Mg2Pb3S4Se in Imm2
functional: DFT-PBEsol
maximum first-shell bond length around sulfur: 2.903 Å

Ga2AlAs2Sb in #156
functional: DFT-HSE06
calculated band gap: 0.69 eV

BaSrHfPbO6 in Pmmm, on the lattice of BaSrHfTiO6
functional: DFT-r2SCAN
remark: doubtful
directional harmonic mean hole mass ⟨1/mh*⟩⁻¹: 0.747 m_0

Sn3GeO8 in C2/m
functional: PBE0@PBE
calculated minimum direct energy gap: 3.404 eV

ZrSeTe in #156, under 2 GPa pressure
functional: PBE+rVV10L
volume: 26.2 Å³ per atom

Cr3C2N in #189, -1.6% isotropic strain within the (0001) plane
functional: LDA (VWN)
remark: doubtful
average DOS within approximately ±0.2 eV of the Fermi level: 0.403 states/eV per atom

BaPb7Zn4S12 in #6
functional: DFT-PBEsol
directional harmonic mean hole mass ⟨1/mh*⟩⁻¹: 0.401 m_0

half-Heusler HfPtGe in #216
functional: DFT-PBE
calculated minimum direct energy gap: 1.084 eV

Cd3BeS3Se in #160, sheared by +1.5% between the [1-100] and [11-20] axes
functional: DFT-r2SCAN
calculated minimum direct energy gap: 1.944 eV

ZnTe in F-43m
functional: DFT (LDA)
B0: 56 GPa
expt.: bulk modulus 51 GPa (cubic ZnS type, mean cation polyhedral modulus, equals crystal's by symmetry)

open-framework Si (Si24) in Cmcm
functional: spline MEAM (force field)
remark: without LO-TO splitting
ω_max(Γ): 587 cm^-1
expt.: Si (Fd-3m): highest zone-centre phonon 520 cm⁻¹ (Raman scattering)

Ti4TaGa4Al in #12, ε_[001] = +1%, uniaxial
functional: DFT-PBE
maximum first-shell bond length around titanium: 2.880 Å
average strain perpendicular to the loading direction: -0.293 %

NiAs-type CrTe in #194
functional: DFT-PBE
remark: not the ground state
crystal density: 6.768 g/cm^3
avg. NN distance rNN: 2.810 Å
a-axis length: 4.109 Å
lattice parameter c: 6.026 Å
⟨d⟩ from the Cr site to its 8 NNs: 2.861 Å
expt.: a = 3.99, c = 6.22 Å (NiAs type)

Pb2Sn2I7Br, 2D sheet, +4% in-plane biaxial strain
functional: DFT-PBEsol
remark: doubtful
E_vac − E_VBM: 6.13 eV

AgCrHfS4 in #10
functional: DFT-PBEsol
magnetic moment per atom: 0.43 μB/atom

Al4C2Ge in R3m, at 2 GPa
functional: PET-OMat-S (machine-learned potential)
volume: 14.2 Å³ per atom